{"formula": "Sr3P4", "sg": "Fdd2", "case": "electrons", "xc": "r2SCAN + spin-orbit coupling", "remark": "The undoped crystal's own electrons and holes change the coefficient by 10 μV/K or more up to 10¹⁸ per cm³ at 900 K, and the second set's often at heavier doping and lower temperature too. Those values hang on the gap, and on giving electrons and holes the same relaxation time. r2SCAN usually makes a gap too narrow. HSE06 gives these bands a gap of 1.49 eV", "Seebeck coefficient at 600 K (doping 1e+18 per cm³) [μV/K]": -633, "Seebeck coefficient at 600 K (doping 1e+19 per cm³) [μV/K]": -436, "Seebeck coefficient at 600 K (doping 1e+20 per cm³) [μV/K]": -250, "Seebeck coefficient at 600 K (doping 1e+21 per cm³) [μV/K]": -92}